Simulation summary

β-TeO<sub>3</sub> (0001) covered by rhombohedral PdCoO<sub>2</sub> (0001) | r2SCAN+rVV10 (remark: this method failed a lab check: work of separation) | interface separation energy 3.53 J/m2
monoclinic InTaO<sub>4</sub> (010) covered by hexagonal ZnO (10-10) | r2SCAN+rVV10 | interface separation energy 1.87 J/m2 | minimum interfacial distance 1.98 angstrom | interfacial dipole 0.321 eV